Calculated properties

crystal  symmetry  method  result  measured
MgAg2SiTe4  I-42m  r²SCAN  density 5.17 g/cm³; energy above competing phases 17 meV/atom; cohesive energy 2.98 eV/atom  -
MgZr4N5  I4/m  GGA-PBEsol  density 6.61 g/cm³; energy above competing phases 8 meV/atom; states at Fermi level 0.21 per eV per atom  -
NbAgRb2Se4  Fddd  r2SCAN+rVV10  density 4.52 g/cm³; energy above competing phases -26 meV/atom; cohesive energy 3.88 eV/atom  -
Ni3RhGa4  R3  r²SCAN  density 9.07 g/cm³; energy above competing phases 37 meV/atom; cohesive energy 4.29 eV/atom; states at Fermi level 0.57 per eV per atom  -
V4CrFe3O16  P2/m  r2SCAN+U  density 3.97 g/cm³; energy above competing phases 4 meV/atom  -
InHf3C  Pm-3m  r²SCAN  density 12.07 g/cm³; cohesive energy 6.36 eV/atom; states at Fermi level 0.409 per eV per atom  -
SnMg2S4  Pnma  r²SCAN  density 3.21 g/cm³; energy above competing phases 10 meV/atom; cohesive energy 3.80 eV/atom  density 3.237 g/cm³ (orthorhombic, single crystal, calculated from X-ray cell)
Au3Co2Hf3  P-62m  r²SCAN  density 15.32 g/cm³; energy above competing phases 16 meV/atom; cohesive energy 5.33 eV/atom; states at Fermi level 0.50 per eV per atom  -
4H-niobium(IV) selenide  P-6m2  r2SCAN+rVV10  density 6.20 g/cm³; energy above competing phases -47 meV/atom; cohesive energy 5.07 eV/atom; states at Fermi level 0.34 per eV per atom  density 6.28 g/cm³ (layered hexagonal)
TiZrC  R3m  r²SCAN  density 5.51 g/cm³; energy above competing phases 61 meV/atom; cohesive energy 6.68 eV/atom; states at Fermi level 0.59 per eV per atom  -
Ac2CaS4  I-42d  r²SCAN  density 5.79 g/cm³; cohesive energy 5.48 eV/atom  -
In3AuO6  P-1  r²SCAN  density 8.56 g/cm³; energy above competing phases 31 meV/atom; cohesive energy 4.14 eV/atom  -
InTa3  Fm-3m  r²SCAN  density 14.67 g/cm³; energy above competing phases 164 meV/atom; cohesive energy 6.41 eV/atom; states at Fermi level 0.43 per eV per atom  -
Co23Zr6  Fm-3m  r2SCAN+rVV10  density 8.44 g/cm³; energy above competing phases -40 meV/atom; cohesive energy 5.39 eV/atom; states at Fermi level 0.68 per eV per atom  -
Ti7TaN8  Fm-3m  r²SCAN  density 6.76 g/cm³; energy above competing phases 30 meV/atom; cohesive energy 6.78 eV/atom; states at Fermi level 0.39 per eV per atom  -
BiAsS3  Pnma  r2SCAN+rVV10  density 5.09 g/cm³; energy above competing phases 44 meV/atom; cohesive energy 3.22 eV/atom  -